[r2SCAN with a full core hole] InGaZnO4 in a low-density amorphous state at 5.24 g/cm³, O atom (neighbours Ga at 1.75 Å (which has 3 O), Zn at 1.98 Å (5 O), Zn at 2.01 Å (4 O); 3.06 Å from the defect) at an O vacancy (charge +2; the missing O was bonded to 2 Ga and 1 Zn; nearest metals Ga at 2.3 Å, Ga at 2.8 Å, Zn at 3.4 Å and In at 4.0 Å) (remark: such values missed their lab check; a learned potential made the glass): O K-edge XANES onset shift (same atom, with defect minus without) = -1.94 eV, ΔE_centroid (O K-edge XAS, relative to the same atom without the defect) = -0.46 eV
[r2SCAN with a full core hole] amorphous 1:3:2 indium-gallium-zinc oxide, O atom (neighbours Ga at 1.87 Å (which has 4 O), Ga at 1.88 Å (4 O), In at 2.16 Å (5 O); 2.72 Å from the defect) at an O vacancy (charge +2; the missing O was bonded to 2 In and 1 Ga; nearest metals In at 2.2 Å, Ga at 2.8 Å, In at 3.0 Å, Zn at 3.2 Å and Ga at 3.3 Å) (remark: such values missed their lab check; a learned potential made the glass): O K-edge XANES onset shift (same atom, with defect minus without) = -0.27 eV, ΔE_centroid (O K-edge XAS, relative to the same atom without the defect) = -0.20 eV